## SrCaCdBiAs in Cmc21
r²SCAN+rVV10 results
mean atomic volume: 29.2 Å^3/atom

## Pu3 S8 Ti1 Tl3 in No. 166
HSE results
calculated Eg^dir: 1.34 eV